DFT results

Formula; Symmetry; Case; Theory; Remark; Result
cubic TiIrPdCu; F-43m; (110) surface plane, thickness t = 8.5 Å; DFT-HSE06; doubtful: the cells may differ in a second way, such as a distortion that only some of them made, so their differences needn't come from the stated change; E_vac − EF 4.45 eV
tetragonal Co3PdNi3; I4mm; neutral Vac_Ni center (next to 8 Co and 4 Ni), 35-atom supercell, elemental reference states; DFT-r2SCAN; -; E_f 1.76 eV
tetragonal Hf3Si; I-4; -; DFT-r2SCAN; -; cell volume per atom 19.8 Å³/atom
cubic Sc6Ga2O; Fm-3m; neutral Vac_O center, 36-atom host supercell; DFT-r2SCAN; -; density of states within about 0.4 eV of the Fermi energy 0.995 states/eV per atom